Simulation summary

With r2SCAN+rVV10, we obtain for Hf0.5Zr0.5O2 (Pca2₁) doped with Ge at 6.25% of the cation sublattice ((001) film, +2% epitaxial strain, one Hf15Zr15Ge2O64 SQS supercell) an average QTAIM atomic charge of Ge of 2.51 e, an average QTAIM atomic charge of Hf of 2.73 e, an average QTAIM atomic charge of Zr of 2.69 e and an average QTAIM atomic charge of O of -1.35 e.

Calculations on ZrO2 (Pca2₁) doped with Ge at 6.25% of the cation sublattice (epitaxially strained to the (111) plane of the polar phase at 0% biaxial strain, in its own lowest-energy orientation, single Zr30Ge2O64 SQS) with r2SCAN+rVV10 yield an average QTAIM atomic charge of Ge of 2.52 e, an average QTAIM atomic charge of Zr of 2.69 e and an average QTAIM atomic charge of O of -1.34 e.

Calculations on polar orthorhombic (Pca21) Hf0.5Zr0.5O2 with Ge on 6.25% of the cation sites and uncompensated vacancies on 1.56% of the O sites (stress-free, one quasi-random Hf15Zr15Ge2O63 cell) with r2SCAN+rVV10 yield an average QTAIM atomic charge of Ge of 1.92 e, an average QTAIM atomic charge of Hf of 2.73 e, an average QTAIM atomic charge of Zr of 2.69 e and an average QTAIM atomic charge of O of -1.35 e.

With r2SCAN+rVV10, we obtain for tetragonal ZrO2:Ge (P42/nmc, Ge at 6.25% of cations) (stress-free, Zr30Ge2O64 SQS supercell, one configuration) an average QTAIM atomic charge of Ge of 2.48 e, an average QTAIM atomic charge of Zr of 2.70 e and an average QTAIM atomic charge of O of -1.34 e.

With r2SCAN+rVV10, we obtain for tetragonal ZrO2:Ge (P42/nmc, Ge at 18.8% of cations) (stress-free, Zr26Ge6O64 SQS supercell, one configuration) an average QTAIM atomic charge of Ge of 2.50 e, an average QTAIM atomic charge of Zr of 2.69 e and an average QTAIM atomic charge of O of -1.33 e.

Calculations on tetragonal (P42/nmc) ZrO2 with Ge on 12.5% of the cation sites, with the dopants filling adjacent cation planes in turn, normal to the polar phase's b axis (stress-free, Zr28Ge4O64 cell) with r2SCAN+rVV10 yield an average QTAIM atomic charge of Ge of 2.50 e, an average QTAIM atomic charge of Zr of 2.70 e and an average QTAIM atomic charge of O of -1.34 e.

With r2SCAN+rVV10, we obtain for tetragonal Hf0.5Zr0.5O2:Ge (P42/nmc, Ge at 6.25% of cations) (stress-free, Hf15Zr15Ge2O64 SQS supercell, one configuration) an average QTAIM atomic charge of Ge of 2.49 e, an average QTAIM atomic charge of Hf of 2.74 e, an average QTAIM atomic charge of Zr of 2.70 e and an average QTAIM atomic charge of O of -1.35 e.

With r2SCAN+rVV10, we obtain for Hf0.5Zr0.5O2 (Pca2₁) doped with Ge at 3.12% of the cation sublattice (stress-free, Zr16Hf15GeO64 SQS supercell, one configuration) an average QTAIM atomic charge of Ge of 2.51 e, an average QTAIM atomic charge of Hf of 2.73 e, an average QTAIM atomic charge of Zr of 2.69 e and an average QTAIM atomic charge of O of -1.35 e.